First-principles data

Compound & Symmetry & Case & Theory & Remark & Result & observed \\
\hline
LiMgZnMn3O8 & R3m & - & DFT (PBE) & doubtful: it includes the strain energy of another functional's geometry & energy of mixing from LiMg2Mn3O8 and LiZn2Mn3O8 in the R3m structure -17.39 meV/atom & - \\
Al6As5P & Cm & (010) surface, 6.0 Å film & PBE+D3 & - & electron affinity 5.04 eV & - \\
Ru2CoNiAl4 & R-3m & neutral Co monovacancy (V_Co), calculated in a cell of 32 atoms & DFT (PBEsol) & - & mean outward shift of the defect site's first shell of neighbours -0.028 Å; largest shift of a host atom 0.038 Å & - \\
hcp Sr & P6_3/mmc & (10-10) surface, thickness t = 10.9 Å & DFT (PBEsol) & - & work function 2.58 eV & Sr (fcc, Fm-3m): work function 2.59 eV \\
VWCo2Si2 & Pmc2_1 & (010) surface, thickness t = 13.6 Å & r2SCAN meta-GGA & - & work function 4.46 eV & - \\
Sr2LaTaAs4 & C2/m & (100) surface, thickness t = 21.4 Å & revPBE & - & work function 1.63 eV & - \\
SbI4 & Imma & Ge on the Sb site (Ge_Sb), 1 out of 6 & PBE+D3(BJ) & - & substitution energy 0.34 eV & - \\
TiVO4 & I-4m2 & - & DFT (PBE) & - & lowest optical phonon at the zone centre (negative if imaginary) 52.69 cm⁻¹ & - \\
Ir2P & Fm-3m & Te on the P site (Te_P), 1 out of 8 & DFT (PBE) & - & density of states within about 0.4 eV of the Fermi level 0.315 states/eV per atom & - \\
Pt2Si & Pnma & (010) surface, 3.6 Å film & WC & - & work function 5.17 eV & Pt2Si (I4/mmm): work function 5.6 eV (approximate mid-value of reported values) \\
rhombohedral KNbO3 & R3m & - & DFT (PBEsol) & - & computed widest gap near the Fermi level 2.140 eV; computed gap between filled and empty levels 2.140 eV & - \\
ordered Hf0.5Zr0.5Si & Pmn2_1 & (100) surface, thickness t = 3.8 Å & DFT (PBEsol) & - & work function 4.01 eV & - \\
Cd6S5Se & P-3m1 & P on the S site (P_S) (site 2 of 3), 1 out of 15 & DFT (PBEsol) & doubtful & density of states within about 0.4 eV of the Fermi level 0.195 states/eV per atom & - \\
NbSSe & P3m1 & ultrathin sheet, 3L & DFT (PBE) & - & density of states within about 0.2 eV of the Fermi level 0.595 states/eV per atom & - \\
Sc2InN3 & Immm & (001) surface, thickness t = 19.2 Å & DFT (PBEsol) & - & ionization potential 3.74 eV & - \\
Zr3WRu2Si3 & Amm2 & (010) surface, thickness t = 11.8 Å & PET-MAD-S 1.6 (machine-learned potential) & - & surface energy 2.56 J/m² & - \\
WSnTe4 & Imma & - & r2SCAN meta-GGA & - & lattice constant a 7.389 Å; lattice constant b 8.808 Å; lattice constant c 12.03 Å; density 6.897 g/cm³; mean distance to the nearest neighbour 2.769 Å; shortest distance between two atoms 2.708 Å & - \\
MgZn2O3 & P21 & neutral O vacancy (site 2 of 3), 24-atom cell & DFT (PBEsol) & - & mean outward shift of the defect site's first shell of neighbours -0.111 Å; largest shift of a host atom 0.281 Å & - \\
MnP-type CrP & Pnma & (001) surface, thickness t = 11.9 Å & DFT (PBE) & doubtful & density of states within about 0.2 eV of the Fermi level 0.838 states/eV per atom; spin polarisation near the Fermi level -3.67 %; largest spin moment on one atom 1.591 μB & - \\
ordered Mg0.8Zn0.2O & R-3m & Cu on the Zn site (Cu_Zn), 1 out of 4 & DFT (PBE) & - & substitution energy 2.07 eV & - \\
Hg3S2Te & P3m1 & (11-20) surface, thickness t = 6.4 Å & DFT-LDA & - & ionization potential 5.44 eV & - \\
Na2LiNi3O6 & P-1 & - & DFT (PBEsol) & - & density of states within about 0.4 eV of the Fermi level 0.346 states/eV per atom; spin polarisation near the Fermi level 71.73 %; largest spin moment on one atom 0.735 μB & - \\
Ta2ZrN3 & P-62m & (10-10) surface, thickness t = 4.6 Å & optB88-vdW & doubtful: it includes the strain energy of another functional's geometry & surface energy 3.22 J/m² & - \\
2H-PbI2 & - & ultrathin sheet, thickness 1 layer & r2SCAN+D3(BJ) & - & mean distance to the nearest neighbour 3.246 Å; height between the outermost atoms 3.765 Å; lattice constant a 4.581 Å & - \\